Calculated properties

| crystal | space group | functional | remark | formation enthalpy [eV/atom] |
|---|---|---|---|---|
| MgZn2S3 | #156 | revPBE | doubtful: it includes the strain energy of another functional's geometry | -0.95 |